Calculated properties

compound, symmetry, system, theory, shear elastic modulus [GPa], elastic modulus [GPa], observed
LaCoGeH, P4/nmm, -, r2SCAN, 57, 141, -
orthorhombic Be3SiV2, #63, -, r2SCAN, 178, 404, -
tetragonal Eu2Mg, #140, -, PBE, 7, 18, -
tetragonal InPa2Pt2, #127, -, r2SCAN, 52, 140, -
YNi2Si2, I4/mmm, -, r2SCAN, 78, 199, -
hexagonal BiPd, #194, -, r2SCAN, 26, 72, -
tetragonal B4TiV, #119, -, r2SCAN, 259.9, 597, -
NaCl-type thorium mononitride, -, -, r2SCAN, 91, 236, -
beta-tungsten monoboride, -, -, r2SCAN, 207, 521, "Young's modulus = 608 GPa (β, orthorhombic Bf CrB-type)"
Ca2AgBi, P21/m, -, r2SCAN+rVV10, 26, 66, -
orthorhombic strontium iodide, #62, -, r2SCAN, 8, 21, -
tetragonal GeP4Si2, #82, -, r2SCAN, 53.1, 126, -
RbSi3As3, Cmc21, no spin, r2SCAN, 19, 47, -
NaRuGe4, I4/mcm, -, r2SCAN, 38, 91, -
triclinic Cr2O4PbRb3, #1, -, r2SCAN+rVV10, 14, 36, -
hexagonal Li2OsSi3, #194, -, r2SCAN, 68, 171, -